DFT results

r²SCAN+rVV10 gives Pb2InSe2Cl in P63mc a net moment of 0.00 μB per atom.

DFT-PBEsol gives tetragonal Sr$_{2}$GaTaO$_{6}$ in I4/m a net moment of 0.00 μB per atom.

DFT-PBE gives tetragonal KAu$_{3}$Ge in P4mm a net moment of 0.00 μB per atom.

r²SCAN+rVV10 predicts that rhombohedral PbHfBr$_{6}$ in R$\bar{3}$ has a net moment of 0.00 μB per atom.

DFT-r2SCAN predicts that trigonal NiIrBeB in P3m1 has a net moment of 0.00 μB per atom.

DFT-HSE06 gives monoclinic TiOF$_{2}$ in Pm a net moment of 0.00 μB per atom.

r²SCAN+rVV10 gives rhombohedral Cs$_{6}$InPb$_{8}$ in R$\bar{3}$ a net moment of 0.00 μB per atom.

HSE06+D3 gives monoclinic NbSe$_{2}$Br$_{2}$ in C2/m a net moment of 0.00 μB per atom.

DFT-r2SCAN predicts that orthorhombic CsAlTiO$_{4}$ in Imm2 has a net moment of 0.00 μB per atom.

DFT-r2SCAN gives tetragonal Ag$_{2}$PbBr$_{4}$ in I4/mmm a net moment of 0.00 μB per atom.

r²SCAN+rVV10 gives PdAs in P63/mmc a net moment of 0.00 μB per atom.

DFT-PBEsol predicts that tetragonal Mo$_{2}$TcAl$_{2}$Si$_{4}$ in I4/mmm has a net moment of 0.00 μB per atom.